Simulation summary

[rev-vdW-DF2] Al(CH3)2Cl adsorbed on Al-terminated γ-TiAl(110) precovered with 17.5 Al per nm², 1.37 nm² cell (remark: an adsorbed state may be short-lived): shortest aluminum-aluminum bond from adsorbate to surface = 2.66 Å, minimum bond length from adsorbed-species chlorine to surface aluminum = 2.31 Å, adsorbate Al–C bond length = 1.97 Å, adsorbate Al–Cl bond length = 2.40 Å
[rev-vdW-DF2] Al(CH₃)₃ on the Al-terminated (100) surface of RuAl precovered with 5.6 Cl/nm², 1.07 nm² of surface per periodic cell (remark: the search may have missed a lower arrangement of the layer): shortest aluminum-aluminum bond from adsorbate to surface = 2.60 Å, minimum bond length from adsorbed-species aluminum to surface ruthenium = 2.74 Å, minimum bond length from adsorbed-species carbon to surface aluminum = 2.14 Å, maximum Al-C bond length within the adsorbate = 2.19 Å
[rev-vdW-DF2] Al(C₂H₅)₃ on Al/Sc-terminated Al₃Sc(111) with preadsorbed acac (2.5 nm⁻²), 2.03 nm² cell, acac: acetylacetonate: shortest aluminum-aluminum bond from adsorbate to surface = 2.82 Å, minimum bond length from adsorbed-species aluminum to surface scandium = 3.10 Å, minimum bond length from adsorbed-species carbon to surface scandium = 2.71 Å, minimum bond length from adsorbed-species hydrogen to surface scandium = 2.17 Å, maximum Al-C bond length within the adsorbate = 2.06 Å, internal C-C bond length of the adsorbate = 1.54 Å
[rev-vdW-DF2] AlH2(dmap) adsorbed on Al-terminated Ni2Al3(10-11), dmap: 1-dimethylamino-2-propoxide: shortest aluminum-aluminum bond from adsorbate to surface = 2.61 Å, minimum bond length from adsorbed-species aluminum to surface nickel = 2.66 Å, minimum bond length from adsorbed-species oxygen to surface aluminum = 1.89 Å, minimum bond length from adsorbed-species hydrogen to surface aluminum = 1.74 Å, longest carbon-carbon bond length in the adsorbate = 1.53 Å, adsorbate Al–O bond length = 1.89 Å
[rev-vdW-DF2] AlH3(N(CH3)3) adsorbed on Al-terminated Al3Ti(110) precovered with 7.1 CH3 per nm², 1.4 nm² of surface per periodic cell (remark: an adsorbed state may be short-lived; the layer has a lower arrangement that the search missed; the search may have missed a lower arrangement of the layer; the layer is metastable): shortest aluminum-aluminum bond from adsorbate to surface = 2.68 Å, minimum bond length from adsorbed-species aluminum to surface titanium = 2.87 Å, minimum bond length from adsorbed-species hydrogen to surface titanium = 1.89 Å, minimum bond length from adsorbed-species hydrogen to surface aluminum = 1.72 Å, adsorbate Al–N bond length = 2.13 Å, maximum C-N bond length within the adsorbate = 1.49 Å